Crystal, System, Method, Remark, "Segregation energy at the most stable site, relative to a substitutional site in bulk Ir (negative = favorable segregation) [eV]"
manganese impurity at the CSL Σ3 (112)[1-10] symmetric tilt boundary in face-centred cubic iridium, solute coverage of one atom per 0.72 nm², RPBE, the same calculation in r2SCAN missed its lab check, -0.04